DFT results

formula  space group  case  method  remark  result
Mg3Ag2Ga9  C2/m  (010) surface, 9.6 Å film  HSE06 hybrid DFT  -  calculated band gap 0.0 eV
(10-10) BaCa₃Pd surface  P6₃/mmc  21.1 Å thin film  optB88-vdW  doubtful: it includes the strain energy of another functional's geometry  specific surface energy 0.4 J/m^2
Ba2CoN2  -  (001) film, about 13 Å thick (on the ordered crystal's own axes), with C for the outermost N  GGA-PBEsol  -  nearest-neighbor distance averaged over all atoms 2.148 Å; thickness between the outermost atoms 10.16 Å; distance from a substituent to the closest unsubstituted atom of the slab 1.674 Å
CrPt₆Sb  P4/mmm  neutral platinum vacancy defect (next to 8 Pt and 4 Sb), periodic cell with 32 atoms  r2SCAN meta-GGA  -  N(E) within ~0.4 eV of EF 0.851 states/eV per atom; spin polarization near the Fermi level 44.08 %; net spin magnetic moment per cell 15.25 Bohr magnetons; largest local magnetic moment (spin contribution) 3.425 Bohr magnetons
NbTaTe₂Ti₂  P4mm  -  HSE06+D3(BJ)  -  N(E) within ~0.4 eV of EF 0.471 states/eV per atom
Ba₂Mg₆Si₃  P-62m  -  SevenNet-l3i5 (machine-learned potential)  -  arithmetic mean of the Voigt and Reuss shear moduli 17.68 GPa; polycrystalline Young's modulus (Hill) 45.76 GPa; c11 64.45 GPa; c12 26.78 GPa; c13 19.97 GPa; c33 71.23 GPa
Hg₂STe₂Zn  P3m1  -  WC  -  calculated gap between the highest occupied and lowest unoccupied levels 0.000 eV
GaSiZr₄  P4/mcc  -  GGA-PBEsol  -  E_form -0.7 eV/atom
(010) Ca₆GaZn₅ surface  Cmmm  7.6 Å thin film  GGA-PBEsol  -  workfunction 3.1 eV
Mg₂N₃Ta  C2/m  zirconium-for-tantalum substitution, 1/6 substitution  DFT-LDA  -  calculated largest gap near EF 1.259 eV; calculated gap between the highest occupied and lowest unoccupied levels 0.000 eV
MgMoO₆Te  P2₁2₁2  freestanding sheet, 2 monolayers  r2SCAN meta-GGA  -  hole conductivity effective mass (directional harmonic mean) 3.048 m0
B₂MoNi  P2₁/m  -  r2SCAN meta-GGA  -  E_form -0.4 eV/atom
AlGaInN₃  Imm2  -  GGA-PBEsol  doubtful  average ε∞ 6.402; orientationally averaged refractive index in the long-wavelength limit 2.530
Al₅NbTiW  P4/mmm  germanium-for-aluminum substitution (next to 6 Al, 2 Nb, 2 Ti and 2 W), 1/20 substitution  GGA-PBEsol  -  N(E) within ~0.4 eV of EF 0.587 states/eV per atom
(101) Cu₄PdPt₅ surface  P4/mmm  10.8 Å thin film  HSE06 hybrid DFT  doubtful: it includes the strain energy of another functional's geometry  specific surface energy 1.8 J/m^2
AsAu₅Mg  P4/mmm  -  TM  -  N(E) within ~0.4 eV of EF 0.373 states/eV per atom
In6Bi2SbSe3  C2/m  -  BLYP  doubtful: it includes the strain energy of another functional's geometry  E_form -0.1 eV/atom
stannite CdCu₂GeSe₄  I-42m  antimony-for-cadmium substitution, 1/5 substitution  r2SCAN meta-GGA  -  unit-cell edge length a 5.861 Å; c-axis length 10.88 Å; doped-site bond distance d_avg, averaged over the 4 nearest neighbours 2.798 Å; relative variation of the volume per atom 1.188 %
(100) Al₂BaGe₂ surface  I4/mmm  6.4 Å thin film  HSE06 hybrid DFT  doubtful  workfunction 3.9 eV
Co₂Si  P6₃/mmc  -  PBEsol+DMFT  -  largest paramagnetic-state d-shell local moment at long times 0.262 Bohr magnetons; largest unscreened (instantaneous) d-shell local moment 1.422 Bohr magnetons; quasiparticle mass enhancement 1/Z 1.497
PSe₄Y  P-1  -  PET-MAD-S 1.6+D3(BJ) (machine-learned potential)  -  frequency of the lowest Γ-point optical mode (negative values denote imaginary frequencies) 53.91 1/cm
Co₈Nb₂TaW  P3m1  zirconium-for-niobium substitution (next to 12 Co, 1 Nb and 3 W), 1/6 substitution  BEEF-vdW  doubtful: it includes the strain energy of another functional's geometry  energy of substitution -0.2 eV
NbO₅Ta  P2/m  chlorine-for-oxygen substitution (site 4 of 6), 1/20 substitution  GGA-PBEsol  -  net spin magnetic moment per cell 1 Bohr magnetons; largest local magnetic moment (spin contribution) 0.216 Bohr magnetons
(110) AgAuSc surface  I4mm  7.4 Å thin film  HSE06 hybrid DFT  -  N(E) within ~0.2 eV of EF 0.568 states/eV per atom
CdCs₂I₄  P2₁/m  gallium-for-cadmium substitution, 1/4 substitution  r²SCAN+D4  -  net spin magnetic moment per cell 1 Bohr magnetons; largest local magnetic moment (spin contribution) 0.294 Bohr magnetons
NiPt₃Si₄Zr₂  P-4m2  neutral silicon vacancy defect (site 2 of 3), 40-atom supercell, referenced to the pure elements  r²SCAN+rVV10  -  formation energy E_f 1.9 eV
V2WSi2  P4/mbm  (100) surface, 19.3 Å film  GGA-PBEsol  -  N(E) within ~0.2 eV of EF 0.793 states/eV per atom
CuGa₃Ti₃  C2/m  -  GGA-PBEsol  without LO-TO splitting  highest Γ-point phonon frequency 308 1/cm
Hf₄SSe₉Ti  Cm  freestanding sheet, 2 monolayers  HSEsol  -  ionization potential 6.0 eV
YAlCO  R-3m  neutral Al vacancy, 32-atom cell  r²SCAN+D3(BJ)-ATM  -  calculated largest gap near EF 0.376 eV; calculated gap between the highest occupied and lowest unoccupied levels 0.000 eV
In4Se3S  R3m  neutral In-on-Se antisite (site 1 of 3), 32-atom cell  HSE06+D3(BJ)  -  calculated largest gap near EF 0.507 eV; calculated gap between the highest occupied and lowest unoccupied levels 0.000 eV
Ca₄NPd₂  I4/mmm  phosphorus-for-nitrogen substitution, 1/5 substitution  HSE12s  -  N(E) within ~0.4 eV of EF 0.393 states/eV per atom